DFT results

- reaction RhCp(CO)2* + H* → Rh(CO)2* + CpH* on Rh(111) precovered with 12.7 H per nm², in-plane cell area 1.57 nm²: rev-vdW-DF2 (remark: this method missed its lab check on clean surfaces' barriers; the barrier may be too high, as the path starts above the reactants' lowest state; no saddle was found on the path) energy of the proposed path's top above the separately adsorbed reactants 2.43 eV
- low-density a-InGaZnO4 (ρ = 5.24 g/cm³), O atom (bonded to 1 In, 1 Ga and 1 Zn; 3.26 Å from the defect) at an O vacancy holding one H (charge +1; as H on metal; the missing O was bonded to 1 Ga and 2 Zn; nearest metals Ga at 1.9 Å, Zn at 2.1 Å, Zn at 2.2 Å, Zn at 3.0 Å and Ga at 3.0 Å): HSE06 on r2SCAN geometries (remark: such values missed their lab check; a learned potential made the glass; includes a lasting rearrangement of the glass) quadrupole coupling C_Q of ¹⁷O 4.40 MHz
- a-HfO2 with OH coverage of 6.7 nm⁻², F atom (bonded to Hf, and to Hf of the surface; one of 3 alike) of intact adsorbed HfF4, areal coverage of 0.84 per square nanometer: r2SCAN on r2SCAN+rVV10 geometries (remark: one small patch, and a learned potential made the glass) Bader charge of F (ground state) -0.76 e, Bader charge of F (with the core hole, counting its charge) -0.01 e, adsorbate's gain of Bader electrons with the core hole (which overstates the charge transfer) 0.24, range of the initial-state F 1s shifts over the like atoms (highest less lowest) 0.27 eV
- amorphous 5:1:3 indium-gallium-zinc oxide, In atom (bonded to 5 O at 2.07 to 2.17 Å) (the lower in coupling of 2 such), non-defective cell, melt-quench realization 4: HSE06 on r2SCAN geometries (remark: such values missed their lab check, which had only other elements; a learned potential made the glass; the sign means little, as η is near 1) quadrupole coupling C_Q of ¹¹⁵In 204 MHz
- gaseous AsMe2(iPr), name: isopropyldimethylarsine: ωB97M-V without VV10//ωB97X-D3(BJ) dipole moment 0.99 D
- H-free a-SiO_xC_y with 9 at.% C (cell composition Si42C10O64), reaction Si-O + HCl → Si-Cl + H-O of one molecule with one Si-O bond, one bond chosen as representative, 1.67 Å long, coordination 3 O + 1 C at the attacked Si and 2 Si at the leaving O, angle at that O 131°: r2SCAN on r2SCAN+rVV10 geometries (remark: barely checked against measurements; the glass is a bond-switching model; probably about 0.2 eV too low, to judge by coupled cluster on molecules) transition-state energy (relative to the free gas and the empty glass) 1.90 eV, activation barrier (from the molecule's lowest state beside the bond) 2.21 eV
- Si-N bond-breaking step for H-rich SiN_x:H or polysilazane (cluster model SiH(NH2)2-NHSiH3) reacting with HF in water, associative pathway, 3 additional explicit waters, etchant concentration 1 mol/L: ωB97M-V/C-PCM//B3LYP-D4 (remark: this method missed its lab check; the change with temperature is unreliable; probably overstates the barrier, as another protonated group would leave first; ωB97M-V's Si-N barriers are far below those from measured etch rates) log10 of the Eyring rate per bond in s⁻¹ (80 °C, 1 mol/L of etchant) 2.8
- Hf(OEt)4 adsorbed on Si(100)-(2×1), with one Cl on each dimer atom, coverage 0.42 per nm², reacted: HfC8H20O4Cl2 (with Cl2 from the surface, on Si): RPBE-D3//r2SCAN+rVV10 (remark: not checked against measurements; counts from the monomer, though the vapour can be largely dimers; other products may be lower) reactive adsorption energy from the gas (negative if exothermic) -0.66 eV
- the reaction SiCl3* → SiCl2* + Cl* on Ru/Si-terminated CsCl-type RuSi(110): harmonic transition-state theory on RPBE//rev-vdW-DF2 (remark: the saddle is mainly another motion than the bond's breaking) log10 of the forward rate constant in s⁻¹ (200 °C) 4.7, log10 of the forward rate constant in s⁻¹ (300 °C) 6.1, log10 of the forward rate constant in s⁻¹ (400 °C) 7.2, log10 of the backward rate constant in s⁻¹ (300 °C, per site at unit coverages) 9.1
- O transport along the (10-11)/[1-210] symmetric tilt grain boundary in hexagonal close-packed Ru: DFT-r2SCAN (remark: this method missed its lab check) energy of the substitutional O above the most stable state of O there 0.40 eV, energy of the interstitial O above the most stable state of O there 0.00 eV
- decomposition SiHCl3* → SiCl3* + H* over MnP-structured RhSi (011), Si termination, axes b < a < c: harmonic transition-state theory on optB88-vdW//rev-vdW-DF2 (remark: the same calculation in rev-vdW-DF2 missed its lab check on barriers) log10 of the forward rate constant in s⁻¹ (200 °C) 11.3, log10 of the forward rate constant in s⁻¹ (300 °C) 11.5, log10 of the forward rate constant in s⁻¹ (400 °C) 11.6, log10 of the backward rate constant in s⁻¹ (300 °C, per site at unit coverages) 3.9, log10 of the reaction probability per collision from the gas (300 °C) -0.2
- hydroxylated MgO(111), with 13.1 bridging OH per nm², band of the O-H stretch of OH bonded to three Mg (4 modes per cell) at the reacting site before the step O-H* + SiMe3(NMe2) → O-SiMe3* + HNMe2, 0.9 nm² cell: r2SCAN+rVV10 (remark: such values missed their lab check in r2SCAN+rVV10) harmonic wavenumber (intensity-weighted mean) 3901 cm-1, anharmonic wavenumber (Morse estimate) 3713 cm-1, harmonic wavenumber with D in place of H 2841 cm-1
- dissociative electron capture by gaseous WOBr2 to give WBr2⁻ and atomic oxygen: B2GP-PLYP-D3(BJ)//ωB97X-D3(BJ) (remark: not checked against measurements; a ground state's spin is unsure) thermochemical threshold energy at 0 K 5.95 eV
- In-Ga-O in the amorphous phase (In:Ga at. ratio 1:5), O atom (neighbours Ga at 1.80 Å (which has 4 O), Ga at 1.85 Å (5 O), Ga at 1.93 Å (5 O)), non-defective cell, melt-quench realization 1: r2SCAN ΔSCF (remark: not checked against measurements; a learned potential made the glass) core-level O 1s binding-energy shift (relative to its element's mean in the defect-free film) -0.18 eV
- gaseous MgH(NEtMe), name: (ethylmethylamido)hydridomagnesium: ωB97M-V//ωB97X-D3(BJ) (remark: not checked against measurements) vertical ionization energy 7.44 eV, adiabatic ionization energy 7.16 eV, adiabatic electron affinity 0.06 eV, anion vertical detachment energy 0.72 eV
- gas-phase ion-pair formation e⁻ + TaCl4(OPh) → TaCl4⁺ + OPh⁻ + e⁻: r2SCAN-D4//ωB97X-D3(BJ) (remark: not checked against measurements) thermochemical threshold energy at 0 K 8.14 eV
- IrAl (Pm-3m), Mg on Ir's site: r2SCAN + defect scattering theory (remark: not checked against measurements; spin-orbit coupling would change it) residual resistivity in the dilute limit 4.99 μΩ cm per at.%
- β-silicon triboride: optB88-vdW//rev-vdW-DF2 (remark: not checked against measurements) harmonic enthalpy of formation at 298 K -0.044 eV/atom
- amorphous 1:4:1 indium-gallium-zinc oxide, 12 Zn atoms, non-defective cell, melt-quench realization 2: DFT-r2SCAN (remark: not checked against measurements; a learned potential made the glass) standard deviation over atoms of the initial-state Zn 1s shift 0.25 eV, lowest initial-state Zn 1s binding-energy shift (relative to their mean) -0.39 eV, highest initial-state Zn 1s binding-energy shift (relative to their mean) 0.40 eV
- gas-phase reaction GaMe2(OiPr) + HF → GaMe2F + iPrOH: ωB97M(2)//PBE0-D3(BJ) (remark: not checked against measurements) reaction enthalpy at 298 K -34.2 kJ/mol
- the reaction Ta(NH2)I4* + H* → Ta(NH2)I3* + HI* on N-terminated ε-TaN(10-11): r2SCAN+rVV10//rev-vdW-DF2 (remark: this method puts whole depositions too far uphill) reaction energy (each species adsorbed separately) 1.35 eV
- the reaction NiCp2(g) + 3 SiH2I2(g) → NiSi2(s) + SiI2(g) + 5 C2H2(g) + 2 H2(g) + 2 HI(g) + 2 I(g): optB88-vdW//rev-vdW-DF2 (remark: this method missed its lab check, putting depositions too far uphill) electronic reaction energy 14.29 eV, reaction free energy with each gas at 1 bar (200 °C) 8.41 eV, reaction free energy with each gas at 1 bar (300 °C) 7.31 eV, reaction free energy with each gas at 1 bar (400 °C) 6.20 eV
- an N dangling bond (backed by three Ga) near the interface of Si3N4 on GaN(1-100), 1.0 Å into the GaN from interface 2, total charge 0, reaction: N• + H2 → N-H + H: HISS (remark: one path at one site in one model; a doubtful saddle; no saddle lies above both ends; more than one step, with one saddle converged; not checked against measurements) energy of the transition state relative to the neutral dangling bond alone and H2 in the gas 1.06 eV
- InP (F-43m), antiphase boundary on (110), after sliding sideways from the ideal structure, under 3% compressive strain along the plane's normal, counting the work against that constant stress, repeated every 28 Å: TASK on r2SCAN geometries (remark: not checked against measurements) theoretical band gap narrowing 0.495 eV, valence band edge relative to the perfect crystal's 0.423 eV, conduction band edge relative to the perfect crystal's -0.073 eV
- Si3Ge in the P-4m2 structure with 12.5% B occupancy of the Ge sublattice (1.5×10²¹ cm⁻³), neutral dopants arranged periodically in an ordered alloy, fixed undoped r2SCAN cell, without spin-orbit interaction: LAK on r2SCAN geometries (remark: not checked against measurements) dopant scattering potential for holes (rms matrix element times cell volume, between states 0.81 Å⁻¹ apart and 0.34 eV from the band edge) 25 eV Å³
- amorphous SiO2 with 4.1×10¹⁴ OH/cm², inhibitor layer of benzotriazole (bound by benzotriazole + OH* → C6H4N3* + H2O), A = 1.45 nm² per cell: optB88-vdW//r2SCAN+rVV10 (remark: r2SCAN+rVV10 missed its lab check on layers' densities and losses; one patch of a glass that a learned potential made; the slab has a lower form) reaction energy per added molecule (from 0 to 0.7 per nm²) -0.05 eV, reaction energy per added molecule (from 0.7 to 1.4 per nm²) 0.00 eV
- amorphous In-Ga-Zn oxide (In:Ga:Zn = 1:2:1), In atom (neighbours O at 2.10, 2.21, 2.28 and 2.46 Å; nearest metal Ga at 2.87 Å; 2.55 Å from the defect) with the most spin in its sphere at an O vacancy holding one H (charge 0; as H on metal; the missing O was bonded to 1 In and 2 Ga; nearest metals Ga at 1.9 Å, In at 2.6 Å, Ga at 2.7 Å, In at 3.0 Å and In at 3.6 Å): HSE06 on r2SCAN geometries (remark: not checked against measurements; a learned potential made the glass; this method's Ga and In couplings were 30 to 70% too small in two measured radicals; the isotropic part lacks core polarization; this form is never the stable one in HSE06) isotropic ¹¹⁵In hyperfine coupling 7665 MHz, principal ¹¹⁵In hyperfine value (smallest in size) 7570 MHz, principal ¹¹⁵In hyperfine value (middle in size) 7582 MHz, principal ¹¹⁵In hyperfine value (largest in size) 7843 MHz
- bare W(110), O atom (bonded to 3 W of the surface) of reacted CO2 (split into CO (on W) and O (on W)), coverage 0.88 per nm²: r2SCAN on r2SCAN+rVV10 geometries (remark: other products may be lower) Bader charge of O (ground state) -1.14 e, Bader charge of O (with the core hole, counting its charge) -0.78 e, adsorbate's gain of Bader electrons with the core hole (which overstates the charge transfer) 0.66
- tetragonal Ta4N3 (I4/mmm), Mo diffusing by the vacancy mechanism, atomically ordered alloy, impurity substituting for tantalum and paired with a vacant tantalum site: optB86b-vdW on r2SCAN geometries (remark: not checked against measurements) solute-vacancy binding energy (positive if they attract) 0.06 eV
- Ga-Zn-O in the amorphous phase (Ga:Zn at. ratio 1:1), O atom (bonded to 2 Ga and 1 Zn; 3.45 Å from the defect) at an O vacancy holding two H (charge 0; as two H on metals; the missing O was bonded to 2 Ga and 1 Zn; nearest metals Ga at 1.8 Å, Zn at 1.9 Å, Ga at 2.2 Å, Zn at 3.2 Å and Ga at 3.2 Å): DFT-r2SCAN (remark: such values missed their lab check; a learned potential made the glass) quadrupole coupling C_Q of ¹⁷O 6.03 MHz, field-gradient asymmetry η 0.37
- parallel bilayer of ZrS2 on GaSe with its upper layer shifted 7/12 of the cell's long diagonal from AbbA AbC stacking, sites lettered from the bottom, anions in capitals, strained to a common lattice, AbbA BcA is at 1/3: r2SCAN+rVV10 (remark: not checked against measurements) energy relative to AbbA BcA stacking 17.71 meV per unit cell, interlayer spacing between the facing atomic planes 3.262 Å, electrostatic potential step (vacuum above minus below) -25.7 mV
- bare (100) face of TiN, C atom (bonded to H and 2 C, and to Ti of the surface) of intact adsorbed (benzene)(1,3-cyclohexadiene)ruthenium, areal coverage of 0.86 per square nanometer: PBEsol ΔSCF on r2SCAN+rVV10 geometries (remark: not checked against measurements; partly dissociated, with a bond stretched by over 18%) core-level C 1s binding-energy shift (relative to C bonded to H, 2 C and Ru in gaseous Ru(C6H6)(chd), 1.41, 1.42 and 2.24 Å from its heavy neighbours, after adding the adsorbate-free surface's work function) -2.93 eV